Computed values

Formula & Space group & Method & Result \\
\hline
α-B$_3$O$_6$Sm & - & DFT-r2SCAN & rms displacement along one axis at 0 K (Sm) 0.031 Å; rms displacement along one axis at 0 K (B) 0.051 Å; rms displacement along one axis at 0 K (O) 0.056 Å \\
BeCu$_2$GeSe$_4$ & I-42m, no. 121 & DFT-r2SCAN & rms displacement along one axis at 0 K (Cu) 0.051 Å; rms displacement along one axis at 0 K (Be) 0.072 Å; rms displacement along one axis at 0 K (Ge) 0.041 Å; rms displacement along one axis at 0 K (Se) 0.041 Å \\
Rb$_2$CaCd$_2$O$_4$ (rubidium calcium cadmium oxide) & C2/m, no. 12 & DFT-r2SCAN & rms displacement along one axis at 0 K (Rb) 0.049 Å; rms displacement along one axis at 0 K (Ca) 0.049 Å; rms displacement along one axis at 0 K (Cd) 0.040 Å; rms displacement along one axis at 0 K (O) 0.062 Å \\
CLi$_2$N$_2$ & I4/mmm, no. 139 & DFT-r2SCAN & rms displacement along one axis at 0 K (Li) 0.084 Å; rms displacement along one axis at 0 K (C) 0.060 Å; rms displacement along one axis at 0 K (N) 0.066 Å \\
Ba2LaRuO6 & R-3 & DFT-r2SCAN & rms displacement along one axis at 0 K (Ba) 0.040 Å; rms displacement along one axis at 0 K (La) 0.032 Å; rms displacement along one axis at 0 K (Ru) 0.030 Å; rms displacement along one axis at 0 K (O) 0.066 Å \\
α-Ga & - & DFT-r2SCAN & rms displacement along one axis at 0 K (Ga) 0.049 Å \\
stannite-type CuGaS$_4$Zn$_2$ & - & DFT-r2SCAN & rms displacement along one axis at 0 K (Cu) 0.052 Å; rms displacement along one axis at 0 K (Zn) 0.047 Å; rms displacement along one axis at 0 K (Ga) 0.042 Å; rms displacement along one axis at 0 K (S) 0.049 Å \\
Cu$_4$P$_8$Si & I4$_1$/a, no. 88 & DFT-r2SCAN & rms displacement along one axis at 0 K (Cu) 0.049 Å; rms displacement along one axis at 0 K (Si) 0.047 Å; rms displacement along one axis at 0 K (P) 0.047 Å \\